With r²SCAN, we obtain for the lanthanum gold silicide LaAu3Si2 [C2/m, monoclinic] a CIE L* of 78, a CIELAB a* of -2, a b* coordinate in CIELAB colour space of 5 and a colour coordinate C* (CIELAB) of 5. With r²SCAN+rVV10, we obtain for ordered CdTe0.2S0.8 [R3m, rhombohedral] an elastic constant C11 of 84.0 GPa, an elastic constant C12 of 46.3 GPa, an elastic constant C13 of 41.2 GPa, an elastic constant C33 of 89.2 GPa, an elastic constant C44 of 12.3 GPa and an elastic constant C14 of -6.7 GPa. Calculations on tetragonal YOCl with r²SCAN yield an electron effective mass m* of 0.55 m₀. With r²SCAN+rVV10 shifted to the HSE06 gap, we obtain for C8H16Br4S4Sn [Cmcm, orthorhombic] a RI at 589 nm (along a) of 2.06, a refractive index n along [010] at λ = 589 nm of 1.94 and a refractive index nc at 589 nm of 2.13. With r²SCAN, we obtain for the magnesium copper hydride MgCuH3 [Ama2, orthorhombic] a density-of-states mass of conduction electrons of 1.0 m₀, a Nc at 300 K of 2.5e+19 cm⁻³, an energy offset of the second conduction band from the first of 0.85 eV, a hole mass of 0.86 m₀, a mdh* of 0.91 m₀ and an effective DOS Nv (T = 300 K) of 2.2e+19 cm⁻³. Calculations on Ba4WN4Cl2 [P21/m, monoclinic] with r²SCAN+rVV10 yield a density-of-states mass of conduction electrons of 0.76 m₀, a Nc at 300 K of 1.7e+19 cm⁻³, an energy offset of the second conduction band from the first of 0.05 eV, a hole mass of 2.8 m₀, a mdh* of 6.7 m₀ and an effective DOS Nv (T = 300 K) of 4.4e+20 cm⁻³. With r²SCAN+rVV10, we obtain for the rubidium manganese neptunium telluride Rb3MnNp2Te6 [C2/m, monoclinic] a total magnetic moment per atom of 1.00 μB/atom. With r²SCAN, we obtain for Sc6Zn5 [Immm] a ΔEf of -0.28 eV per atom. With r²SCAN+U, we obtain for the sodium calcium tungsten oxide Na3Ca2WO6 [C2/m, monoclinic] a mean W spin magnetic moment including the spin polarization it induces of 1 μ_B. Calculations on the lithium indium sulfide LiInS2 [Pna21, orthorhombic] with r²SCAN shifted to the HSE06 gap yield a RI at 589 nm (along a) of 2.25, a refractive index n along [010] at λ = 589 nm of 2.25 and a refractive index nc at 589 nm of 2.26. As measured, LiInS2 (Pna21) has a refractive index of 2.0703 (single crystal, at 10000 nm, greatest principal value, as-grown) and a refractive index of 2.1115 (single crystal, at 1600 nm, least principal value, as-grown). With r²SCAN, we obtain for δ-NbNi3 (remark: metallic, and in good metals electrons carry most of the heat) an electronic part of the thermal conductivity at 300 K derived from the electrical resistivity via the W–F law of 30 W m-1 K-1, a Pugh's ratio B/G of 2.75, a longitudinal elastic wave velocity (vl) of 6.08 km s⁻¹, a transverse wave speed cT of 3.01 km s⁻¹, an average sound velocity of 3.38 km s⁻¹, a Debye temperature of 439 K and a κph,min of 1.3 W m-1 K-1. Calculations on Ho(CH3ON)2(HCO2)3 [C2] with r²SCAN shifted to the HSE06 gap (remark: 4f levels left out) yield a threshold energy for direct absorption of 1 per micrometer of 6.49 eV, a calculated absorption threshold measured from the band-gap energy of 0.07 eV, a threshold energy for direct absorption of 10 per micrometer of 6.78 eV, an α_dir(589 nm) of 0.00 per μm and a limiting efficiency of a 0.5-micrometre-thick solar cell based on the direct absorption spectrum of 0.0 %.